Calculated properties

molybdenum phosphide in P-6m2, calcium-on-molybdenum substitution; PBEsol on r2SCAN geometries (remark: not checked against measurements); solution energy of Ca relative to bulk Ca and bulk Mo: 1.68 eV
Mn atom inserted into amorphous Si3N4, charge +3, Fermi level at mid-gap, mean over cells' lowest sites; HSE06 on r2SCAN geometries (remark: not checked against measurements; a learned potential made the glass; charge or spin leaves the guest in some cells; the guest binds to a flaw of the glass in some cells; the glass settled further in some cells); solution energy relative to an isolated Mn atom: -0.28 eV
Rh atom inserted into amorphous LaAlO3, charge 0, mean over cells' lowest sites; HSE06 on r2SCAN geometries (remark: not checked against measurements; a learned potential made the glass); solution energy relative to an isolated Rh atom: -2.09 eV